{"formula": "hexagonal TiW₂C₃", "sg": "P6₃/mmc", "xc": "r2SCAN meta-GGA", "volume [A^3/atom]": 10.2}
{"formula": "cubic Co₄Be₁₆Al₃", "sg": "P-43m", "xc": "r2SCAN meta-GGA", "volume [A^3/atom]": 9.1}
{"formula": "tetragonal InAlSb₂", "sg": "I-42d", "xc": "HSE06 hybrid DFT", "volume [A^3/atom]": 32.0}
{"formula": "orthorhombic Pb₄Sn₂Ta₂O₁₃", "sg": "C222₁", "xc": "r2SCAN meta-GGA", "volume [A^3/atom]": 14.3}
{"formula": "rhombohedral LiSr₄CeCd₄As₇", "sg": "R3m", "case": "NSP calculation", "xc": "r2SCAN meta-GGA", "volume [A^3/atom]": 26.2}
{"formula": "cubic Ru₂HfGe", "sg": "Fm-3m", "xc": "r2SCAN+rVV10", "volume [A^3/atom]": 14.9}
{"formula": "tetragonal Zn₂HfSe₄", "sg": "I-4", "xc": "r2SCAN+rVV10", "volume [A^3/atom]": 25.5}
{"formula": "orthorhombic Pt₂Nb₃O₇", "sg": "Pmma", "xc": "r2SCAN meta-GGA", "volume [A^3/atom]": 13.7}
{"formula": "Ba3HfTa2Se9", "sg": "P63/mmc", "xc": "r2SCAN+U", "volume [A^3/atom]": 27.5}
{"formula": "hexagonal Pb₃Cd₂O₈", "sg": "P6₃mc", "xc": "r2SCANh", "volume [A^3/atom]": 14.7}
{"formula": "monoclinic Ca₂VO₄", "sg": "P2₁/c", "xc": "r2SCAN+U", "volume [A^3/atom]": 13.2}
{"formula": "hexagonal ScMg₃Al₄B₁₆", "sg": "P6/mmm", "xc": "r2SCAN meta-GGA", "volume [A^3/atom]": 8.9}